Computed values

- aqueous HF2⁻ cleaving the Si-Si bond of Si(NH2)3-SiH3 (silicon-rich nitride, cluster model), explicit solvation by 3 further H2O, 1 mol dm⁻³ etchant, by an associative mechanism: DLPNO-CCSD(T)/CBS//B3LYP-D4 plus ωB97M-V/SMD solvation (remark: this method missed its lab check) Gibbs free energy of association of the separated reactants into the reactant complex at 25 °C 30.1 kJ mol⁻¹, Gibbs free energy of the first transition state (Si-F bond formation) relative to the separated reactants at 25 °C 37.6 kJ mol⁻¹, free-energy difference at 25 °C (first intermediate, an adduct, minus separated reactants) -19.7 kJ mol⁻¹, relative free energy of TS2 at 25 °C (Si-F bond formation, separated reactants taken as zero) 50.7 kJ mol⁻¹, ΔG(separated reactants → adduct Int2) at 25 °C 10.5 kJ mol⁻¹, free energy of the third TS referenced to infinitely separated reactants (Si–Si breaks) at 25 °C 36.8 kJ mol⁻¹
- polar orthorhombic (Pca21) ZrO2, (011) film at +2% biaxial strain, uniform polarization reversal with the polar and spacer layers swapping roles: r2SCAN+rVV10 average relative displacement of anions and cations on polarization reversal 0.533 Å, effective anion charge averaged over the switching path -1.94 e
- C_Si close to the SiO2–Si3N4 interface, interface 2, depth 1.8 Å into a-SiO2, CN(N) = 1, CN(O) = 3: HSE06 (remark: one site in one model; a metastable level; includes a wider rearrangement of the stack; its depth differs with its charge; this method missed its lab check; includes rebonding) mass-weighted atomic displacement on charge capture or emission, ΔQ (-1/-2) 18.0 amu^½ Å
- Co monomer on Al(111) with a quarter of the first-layer atoms replaced by Si: PBEsol (remark: not checked against measurements; the adatom is metastable, as it's lower once it enters or rearranges the surface; it's partly embedded in the top layer; the added element's arrangement is assumed) E_a for hopping along the fast-diffusion direction 1.384 eV, energy barrier for the exchange mechanism with a surface atom 0.024 eV
- P-substituted CdTe (F-43m, 3.12% P occupancy on the Te site, 4.5×10²⁰ cm⁻³), neutral dopants in a periodic supercell, lattice constants fixed at the undoped r2SCAN+rVV10 values, without SOC: r2SCAN (remark: the same calculation in HSE06 missed its lab check) computed energy gap change of the dopant-free host with an equal number of holes in a homogeneous neutralizing background 0.014 eV, absorption-edge blueshift for the pristine host with as many holes and a uniform compensating background 0.261 eV, optical mass of the pristine host at the same hole density with compensating jellium 0.617 m0, bare plasma energy of the undoped host with the same number of holes in jellium 1.00 eV
- amorphous In-Ga-Zn-O (In:Ga:Zn = 2:1:3), In atom (with a share of the trapped electrons; neighbours O at 2.05, 2.20, 2.39 and 2.41 Å; nearest metal In at 2.88 Å; 1.31 Å from the defect) at an O vacancy (charge 0; the missing O was bonded to 2 In and 2 Zn; nearest metals In at 1.3 Å, Zn at 2.1 Å, In at 2.4 Å, Zn at 3.1 Å and Zn at 3.1 Å): HSE06 on r2SCAN geometries (remark: such values missed their lab check, which had only other elements; a learned potential made the glass; the sign means little, as η is near 1) ¹¹⁵In nuclear quadrupole coupling constant (C_Q) -304 MHz, η (EFG) 0.93
- tetragonal (P42/nmc) ZrO2 with Mg on 3.12% of the cation sites, compensating vacancies on 1.56% of the O sites and uncompensated vacancies on 1.56% of the O sites, stress-free, one quasi-random Zr31MgO62 cell: r2SCAN+rVV10 (remark: not checked against measurements) direction-averaged optical permittivity 5.26
- wurtzite aluminum nitride in P6_3mc, complex formed by C incorporated on the N sublattice and B incorporated on the Al sublattice, charge 0, spin 1/2, about C1 symmetry, nucleus: Al with 3 N at 1.87 to 1.88 Å and 1 C at 2.10 Å, 2.1 Å from the atom with the most spin: r2SCAN on HSE06 geometries e²qQ/h of ²⁷Al 10.1 MHz, N↑ − N↓ in the atom's Voronoi cell 0.084 electrons
- clean (110) surface of tungsten, gain peak (mostly the wag of CH2 bonded to C and S) in the infrared difference spectrum (after less before, reacting groups only, field normal to the surface, 20 cm-1 line width) of the step EtSH → SEt* + H* (EtSH dissociates at a bond to H), 1.1 nm² supercell: r2SCAN+rVV10 (remark: not checked against measurements; the product may have lower forms) IR intensity gain per cell, expressed as a single line of equal peak height 10 km/mol
- N adatom on Ru(0001) with a preadsorbed N,N′-dimethylacetamidinate coverage of 3.1 nm⁻², 1.59 nm² cell, Me-amd: N,N'-dimethylacetamidinate: RPBE//rev-vdW-DF2 (remark: the same calculation in rev-vdW-DF2 missed its lab check on clean surfaces) formation energy ΔE_f with respect to gaseous NH3 and H2 0.26 eV
- sulfur diffusing through bulk iridium: RPBE+D4 (remark: the same calculation in r2SCAN missed its lab check) energy of S in the substitutional position above its ground-state configuration there 0.00 eV, energy of substitutional S paired with an Ir-site vacancy, relative to the lowest-energy S state there 1.64 eV
- Ni_i in amorphous Ta2O5, q = +2, midgap Fermi level, mean over the most stable site in each supercell: r2SCAN+rVV10 on r2SCAN geometries (remark: not checked against measurements; a learned potential made the glass) E_sol vs. bulk Ni -0.72 eV, E_sol vs. isolated Ni atom -5.57 eV
- bare Si0.5Ge0.5(100), with buckled dimers (p(2×2)), one impact of a neutral 50 eV Ar atom, incident at 55° from the normal, on a line that passes 0.66 Å from Si 3.0 Å below the top and 1.91 Å from Si 1.8 Å below the top, slab at 0 K: RPBE on r2SCAN geometries (remark: not checked against measurements; not converged with the k-mesh; one trajectory, not a mean) net impact-induced energy change after slab relaxation, counting departed species at rest and taking the unimpacted slab plus free projectile as zero 7.02 eV
- bare NiSi(010), in the setting Pnma, whose b is the shortest axis, C atom (bonded to 3 H and B) of intact adsorbed BMe3, coverage 0.89 per nm²: r2SCAN ΔSCF on r2SCAN+rVV10 geometries (remark: not checked against measurements; the thin slab distorts; the surface is metastable, as it has a lower form) core-level C 1s binding-energy shift (relative to C bonded to 3 H and B in gaseous BMe3, after adding the adsorbate-free surface's work function) -1.48 eV, initial-state part of the C 1s shift (relative to C bonded to 3 H and B in gaseous BMe3, after adding the adsorbate-free surface's work function) 0.87 eV, final-state (screening) part of the C 1s shift (relative to C bonded to 3 H and B in gaseous BMe3, after adding the adsorbate-free surface's work function) -2.35 eV
- C dangling bond back-bonded to three Si atoms near the Al2O3/4H-SiC(0001) interface, 0.9 Å into the 4H-SiC from interface 2, the C face, (000-1), of 4H-SiC against Al2O3, total charge 0, reaction: C-H → bare C + H on a nearby anion: r2SCAN + transition-state theory with a kT/h prefactor (remark: one path at one site in one model; a higher saddle may be missing; the same calculation in HSE06 missed its lab check) log10 of the ZPE-corrected forward rate constant in s⁻¹ at 125 °C -36.6, log10 of the ZPE-corrected forward rate constant in s⁻¹ at 400 °C -16.1, log10 of the ZPE-corrected reverse rate constant in s⁻¹ at 125 °C 2.1, log10 of the ZPE-corrected reverse rate constant in s⁻¹ at 400 °C 6.8
- interstitial O near the Si(001)/Si2N2O interface, 3.8 Å into the Si from interface 2, bonded to 2 Si at charge 0: HSE06 (remark: one site in one model) total spin moment in charge state 0 0.00 μ_B, shortest interatomic distance from the O atom to a bonded neighbour, Si, charge state 0 1.639 Å, intrinsic atomic orbital charge, O atom, q = 0 -0.91 e